Calculated properties

* Sr2Pd3InGe4 [C222, #21], Si(Ge) center (site 2 of 3), 1 in 12: LDA (remark: doubtful: it includes the strain energy of another functional's geometry) substitution energy E_sub -0.13 eV
* CdZnSeTe [I212121], neutral Zn-on-Cd antisite (site 2 of 2), 32-atom cell, from the pure elements: optB88-vdW (remark: doubtful: it includes the strain energy of another functional's geometry) E_f -0.22 eV
* Ni2CuAl4 [I4/mmm, #139]: PBEsol+DMFT max. long-lived d moment (PM state) 0.047 μ_B, maximum instantaneous local moment of a d shell 0.938 μ_B, QP mass enhancement 1.133
* La4Pd2Ag5 [P-1, #2], neutral V(Ag) center (site 3 of 3), 33-atom cell, from the pure elements: rev-vdW-DF2 (remark: doubtful: it includes the strain energy of another functional's geometry) E_f 0.50 eV